First-principles data

Calculations on tricarbonyl(trimethylenemethane)ruthenium adsorbed on a full inhibitor layer of phenol (bound by phenol + OH* → C6H5O* + H2O; 4.1 per nm²), less one molecule per cell, on a-SiO2 with a surface OH coverage of 4.1 per nm² (1.45 nm² of surface per supercell) with transition-state theory on ωB97M-V//r2SCAN+rVV10 (remark: not checked against measurements; one patch of a glass that a learned potential made; the slab has a lower form; with estimated vibrations) yield an Arrhenius activation energy of molecular desorption at 250 °C of 0.60 eV, a log10(k_des/s⁻¹) for molecular desorption at 150 °C of 10.3, a log10(k_des/s⁻¹) for molecular desorption at 250 °C of 11.7 and a log10(k_des/s⁻¹) for molecular desorption at 350 °C of 12.7.